We ran r2SCAN+rVV10//rev-vdW-DF2 on the reaction 1/2 [RhCl(CO)2]2(g) + 1/2 H2O2(g) → Rh(s) + 2 CO(g) + 1/2 O2(g) + HCl(g) (remark: this method missed its lab check, putting depositions too far uphill) and found that its electronic reaction energy is 2.48 eV, its reaction free energy with each gas at 1 bar (200 °C) is 0.62 eV, its reaction free energy with each gas at 1 bar (300 °C) is 0.28 eV and its reaction free energy with each gas at 1 bar (400 °C) is -0.06 eV.

We ran RPBE//rev-vdW-DF2 on the reaction TiCpCl3(g) + 7/2 SiH3CH3(g) → TiSi2(s) + 3/2 SiCl2(g) + 17/4 C2H2(g) + 35/4 H2(g) (remark: this method missed its lab check, putting depositions too far uphill) and found that its electronic reaction energy is 14.36 eV, its reaction free energy with each gas at 1 bar (200 °C) is 6.95 eV, its reaction free energy with each gas at 1 bar (300 °C) is 5.66 eV and its reaction free energy with each gas at 1 bar (400 °C) is 4.36 eV.

When the reaction Cu(hfac)2(g) + 14 (CH3)2NNH2(g) → Cu(s) + 14 CH3NCH2(g) + 6 HCN(g) + 4 CO(g) + 13 H2(g) + 4 N2(g) + 12 HF(g) (hfac: hexafluoroacetylacetonate) is calculated with RPBE//rev-vdW-DF2 (remark: this method missed its lab check, putting depositions too far uphill), the electronic reaction energy is 4.56 eV, the reaction free energy with each gas at 1 bar (200 °C) is -27.98 eV, the reaction free energy with each gas at 1 bar (300 °C) is -33.64 eV and the reaction free energy with each gas at 1 bar (400 °C) is -39.35 eV.

When the heterogeneous reaction W(C6H6)2(gas) + 6 H2(gas) → W(solid) + 6 C2H4(gas) is calculated with rev-vdW-DF2 (remark: this method missed its lab check, putting depositions too far uphill), the electronic reaction energy is -1.09 eV, the reaction free energy with each gas at 1 bar (200 °C) is -0.78 eV, the reaction free energy with each gas at 1 bar (300 °C) is -0.88 eV and the reaction free energy with each gas at 1 bar (400 °C) is -0.97 eV.

When the reaction ZrCl4(g) + 5 [Al(CH3)2Cl]2(g) → ZrAl3(s) + 7 Al(CH3)Cl2(g) + 13 CH3(g) is calculated with r2SCAN+rVV10//rev-vdW-DF2 (remark: this method missed its lab check, putting depositions too far uphill), the electronic reaction energy is 28.28 eV, the reaction free energy with each gas at 1 bar (200 °C) is 16.81 eV, the reaction free energy with each gas at 1 bar (300 °C) is 14.74 eV and the reaction free energy with each gas at 1 bar (400 °C) is 12.69 eV.

We ran RPBE//rev-vdW-DF2 on the reaction of PtF6 gas with 3 SiH4 gas to form solid platinum, 3 SiF2(g) and 6 H2(g) (remark: this method missed its lab check, putting depositions too far uphill) and found that its electronic reaction energy is -11.24 eV, its reaction free energy with each gas at 1 bar (200 °C) is -14.70 eV, its reaction free energy with each gas at 1 bar (300 °C) is -15.36 eV and its reaction free energy with each gas at 1 bar (400 °C) is -16.03 eV.

We ran RPBE//rev-vdW-DF2 on the reaction Ru(cymene)(chd)(g) + O2(g) → Ru(s) + cyclo[C(C(CH2)(CH3))CHCHC(CH3)CHCH](g) + C6H6(g) + 2 H2O(g) (chd: 1,3-cyclohexadiene, cymene: p-cymene) (remark: this method missed its lab check, putting depositions too far uphill) and found that its electronic reaction energy is -4.81 eV, its reaction free energy with each gas at 1 bar (200 °C) is -6.53 eV, its reaction free energy with each gas at 1 bar (300 °C) is -6.88 eV and its reaction free energy with each gas at 1 bar (400 °C) is -7.22 eV.

When the reaction 5 TiCpCl3(g) + 31/4 Si3H8(g) → Ti5Si3(s) + 5 cyclo[CH(SiH3)CHCHCHCH](g) + 15/2 SiCl2(g) + 8 H2(g) + 31/4 SiH4(g) is calculated with optB88-vdW//rev-vdW-DF2 (remark: this method missed its lab check, putting depositions too far uphill), the electronic reaction energy is 15.64 eV, the reaction free energy with each gas at 1 bar (200 °C) is 5.95 eV, the reaction free energy with each gas at 1 bar (300 °C) is 4.16 eV and the reaction free energy with each gas at 1 bar (400 °C) is 2.40 eV.